Computed values

alpha-quartz SiO2 (space group P3221), Mg on Si's site next to interstitial H by DFT-r2SCAN (remark: Mg_Si–H_i(-3) is lower with its parts further apart; the host may rearrange around Mg_Si–H_i(-3); Mg_Si–H_i(-3) may not be converged) -> (3-/-) thermodynamic transition level above the valence band edge 6.63 eV
magnesium tungsten oxide (Mg3WO6) (space group R-3), substitutional chlorine impurity at the oxygen site, 18f site at (0.02, 0.2, 0.4) by r²SCAN with HSE06 band edges (remark: further charges may be stable) -> (0/+) thermodynamic transition level above the valence band edge 3.64 eV, (0/+) thermodynamic transition level below the conduction band edge 1.17 eV